Calculated properties

1. Ga6NP5 (P3m1), neutral P vacancy (site 5 of 5), 48-atom cell: r²SCAN average outward breathing displacement of the defect's nearest neighbours -0.106 Å, maximum host-atom displacement Δr_max 0.221 Å
2. Sr₂PtPd₃Al₄ (P-4m2): WC N(E) within ~0.4 eV of E_F 0.488 states/eV per atom
3. Y₂Pt₆Al (C2/m): PET-MAD-S 1.6 (machine-learned potential) lowest zone-centre optic mode frequency (negative when imaginary) 46.95 cm-1
4. Mg₂Ga₂S₅ (P-3m1), isolated sheet, number of layers: 2: LDA electron affinity (EA) 4.31 eV
5. ilmenite-type ZnSnO3 (R-3), Be substituting for Sn, 1 in 8: r²SCAN lattice parameter a 5.197 Å, lattice constant c 14.30 Å, average distance from the impurity site to the 6 nearest atoms 2.297 Å, relative change in mean atomic volume -2.159 %
6. Nb₆C₃N (R3), neutral carbon vacancy (V_C) (site 2 of 3), supercell size: 40 atoms, reference: pure elements: PBEsol formation enthalpy 1.53 eV
7. Ba4Sr4Ca5 (I4/m): HSE06 N(E) within ~0.4 eV of E_F 1.128 states/eV per atom
8. GaAlNSb (Cc): DD-r²SCANH+SOC computed largest energy gap near the Fermi level 1.147 eV, computed energy gap between occupied and unoccupied states 1.147 eV
9. Sn₃Ge₄Si₃ (Imm2), boron dopant on a tin site (B_Sn) (site 2 of 3), 1-in-9 replacement: r²SCAN ΔE_sub 0.71 eV
10. CaLaAsSe (R3m), neutral antisite lanthanum on the calcium sublattice (La_Ca), periodic cell with 28 atoms: HSE06 computed largest energy gap near the Fermi level 1.132 eV, computed energy gap between occupied and unoccupied states 0.000 eV
11. Sc3Zr2N4 (R-3m), (10-11) surface, 11.0 Å film: LDA N(E) within ~0.2 eV of E_F 0.518 states/eV per atom
12. AuIn, slab model of the (001) surface, ~13 Å thick, outermost In replaced by Sn: HSE06 work function φ 4.46 eV